formula & space group & method & result \\
\hline
Ta$_{2}$TiIn$_{2}$S$_{6}$ & C2/m & r2SCAN & volume 22.4 A^3/atom \\
PuAgTlCl$_{6}$ & P$\bar{3}$1c & HSE06 & computed bandgap 1.52 eV \\